HfAg (space group P2<sub>1</sub>/m, No. 11) | MACE-MPA-0 (machine-learned potential) | bulk modulus: 91 GPa
NaLi<sub>2</sub>VO<sub>4</sub> (space group I-42m, No. 121) | PET-MAD-S 1.6 (machine-learned potential) | bulk modulus: 58 GPa
AgCuSn<sub>4</sub> (space group P4/mmm, No. 123) | HSE06 | bulk modulus: 64 GPa
RbVOBr<sub>4</sub> (space group C2, No. 5) | HSE06 | bulk modulus: 4 GPa
NaAgGa<sub>2</sub>S<sub>2</sub>Te<sub>2</sub> (space group C2, No. 5) | HSE06 | bulk modulus: 35 GPa
Ag<sub>4</sub>CuIn (space group P3m1, No. 156) | r2SCAN | bulk modulus: 94 GPa
CaPd<sub>2</sub>Pt<sub>2</sub>Ag (space group Imm2, No. 44) | PBEsol | bulk modulus: 150 GPa
Y2ZnSb4 (space group P-4m2) | PET-OMAD-S (machine-learned potential) | bulk modulus: 63 GPa